Computed values

## Si3N4, Si PKA, β-Si3N4 structure, supercell of 182 atoms at 0 K, struck atom bound to 4 N and launched with 39.1 eV at approx. 3° to [11-20], 25° from the vector to a bonded atom, N at forward distance 1.6 Å and lateral offset 0.7 Å, one simulation
DFT-r2SCAN results
remark: not checked against measurements
maximum potential energy along the trajectory relative to the perfect crystal: 33.20 eV